MoAlSi (C2), (20-1) surface; r2SCAN; work function 4.46 eV
(001)-oriented tetragonal Pd₂Cu₁₂AgAu₉ surface (P4mm), slab: large; the study of adsorption in BEEF-vdW (on RPBE's structures); spread of the adsorption energy of O over BEEF-vdW's ensemble 0.18 eV; spread of the adsorption energy of OOH over BEEF-vdW's ensemble 0.31 eV; spread of the adsorption energy of O less that of OOH over BEEF-vdW's ensemble 0.15 eV